Calculations on ZrSiO₄ (space group I4₁/amd, no. 141) with r2SCAN yield an E_coh of 7.04 eV atom⁻¹.

With r2SCAN+rVV10, we obtain for LaPO4 (space group P21/c) an E_coh of 6.55 eV atom⁻¹.

With r2SCAN, we obtain for Nb₂AlC MAX phase an E_coh of 6.61 eV atom⁻¹.

With r2SCAN+rVV10, we obtain for Mn4Nb2O9 (space group P-3c1) an E_coh of 6.01 eV atom⁻¹.